DFT results

According to r2SCAN meta-GGA, Ni3Pd2Cu (C2/m) has a mean Bader basin volume V_Bader of Ni of 10.8 Å3, a mean Bader basin volume V_Bader of Pd of 15.1 Å3 and a mean Bader basin volume V_Bader of Cu of 11.1 Å3.

At the r²SCAN+rVV10 level, RbCuHgCl4 (P21/m) shows a mean Bader basin volume V_Bader of Rb of 28.1 Å3, a mean Bader basin volume V_Bader of Cu of 11.8 Å3, a mean Bader basin volume V_Bader of Hg of 21.5 Å3 and a mean Bader basin volume V_Bader of Cl of 28.7 Å3.